Computed values

Compound  Space group  Theory  V/N [A^3/atom]
ZrV2N3  Immm  MACE-MPA-0 (machine-learned potential)  10.0
CdZnSiTe4  Aem2  PET-OMat-S (machine-learned potential)  33.6